{"formula": "TlPbAsF6", "sg": "P3, #143", "xc": "r2SCAN+rVV10 shifted to the HSE06 gap", "refractive index extrapolated to infinite wavelength": 1.82, "high-frequency dielectric constant": 3.32, "real part of the complex refractive index at 589 nm": 1.86, "birefringence Δn at long wavelengths": 0.009, "birefringence at 589 nm": 0.004, "Abbe coefficient": 30}